Compound, Symmetry, Case, Theory, Remark, Result
(100)-oriented Bi3Sb2Te2 surface, C2/m, 14.4-Å-thick slab, PBEsol, -, work function 4.1 eV
Co2NiCuAl4, Amm2, "neutral Al vacancy (site 2 of 2), 32-atom supercell, referenced to the pure elements", HSE06, doubtful: it includes the strain energy of another functional's geometry, formation energy 2.9 eV